{"formula": "cubic diamond (carbon)", "case": "O-vacancy complex (V_{C}–O_{C}), charge +1, spin 1/2, about Cs symmetry, nucleus: C with 4 C at 1.54 to 1.56 Å, 4.4 Å from the atom with the most spin", "xc": "HSE06", "remark": "may be spin-contaminated", "isotropic ¹³C hyperfine coupling a [MHz]": -20.2, "axial ¹³C hyperfine coupling b (A∥ = a + 2b) [MHz]": -3.45, "net spin on the atom (in its Voronoi cell) [electrons]": -0.028, "net s spin on the atom (in its PAW sphere) [electrons]": -0.003, "net p spin on the atom (in its PAW sphere) [electrons]": -0.018}
{"formula": "4H-SiC", "sg": "P63mc", "case": "B on Si's site next to Sc on Si's site, 4H polytype, charge -1, spin 1/2, on the hexagonal site of Si and the quasi-cubic site of Si, about Cs symmetry, nucleus: C with 1 B at 1.74 Å and 3 Si at 1.89 Å, 2.71 Å from the atom with the most spin, mean of 2 alike", "xc": "r2SCAN on HSE06 geometries", "remark": "in a test radical the isotropic part was over 25% off the all-electron value", "isotropic ¹³C hyperfine coupling a [MHz]": 16.0, "axial ¹³C hyperfine coupling b (A∥ = a + 2b) [MHz]": 3.02}